{"formula": "Cu3Sb2Te3", "sg": "Pmmn", "xc": "r2SCAN meta-GGA", "total magnetic moment per atom [μB/atom]": 0.00}
{"formula": "Mn₂Hg₂₉Li₄Se₃₂", "sg": "Cmm2", "case": "(110) surface plane", "xc": "r2SCAN+rVV10", "γ_surf [J/m2]": 0.33}
{"formula": "MoBiSrKO₆", "sg": "Pna2₁", "case": "(221) surface plane", "xc": "r2SCAN meta-GGA", "remark": "perhaps lowered by a distortion", "γ_surf [J/m2]": 0.43}
{"formula": "La2ZnPdO6", "sg": "P21/c", "xc": "HSE06 hybrid DFT", "V/N [Å3/atom]": 12.4}
{"formula": "BiMgRb", "sg": "P4/nmm", "xc": "G0W0 from r2SCAN (with r2SCAN's spin-orbit coupling added)", "theoretical lowest direct energy gap at the G0W0 level including spin–orbit interaction [eV]": 0.82, "theoretical G0W0+SOC direct–fundamental gap difference [eV]": 0.07}
{"formula": "In₃Zn₇Mg₂Li₃Se₂S₁₃", "sg": "P1", "xc": "r2SCAN meta-GGA", "V/N [Å3/atom]": 21.7}
{"formula": "Li3BaCaPN4", "sg": "Cc", "xc": "an optimally tuned hybrid (PBE-based)", "short-range HFX fraction αSR (tuned) [%]": 20.0, "position variance ⟨r²⟩ − ⟨r⟩² of the tuning Wannier function [Å²]": 3.18}
{"formula": "CuAu2", "sg": "I4/mmm", "case": "(001) surface", "xc": "r2SCAN meta-GGA", "work function [eV]": 4.91}